LDA run on CdMnOS (Pmmn, no. 59), moments aligned ↑↑↓↓ finished: net magnetic moment μ = 0.0 μ_B/atom
rVV10 run on C6H2Ga2Cl2O4 (P-1, no. 2) finished: mean atomic volume = 13 A^3/atom
r²SCAN run on Be2CuInTe4 (I-42m, no. 121) finished: bulk modulus = 54 GPa
r²SCAN run on L12 PdCu3, uniaxially strained by -1.5% along [110] finished: E(ε) − E(0) = 1.576 meV per atom, applied uniaxial stress (σ > 0 for tension) = -2.823 GPa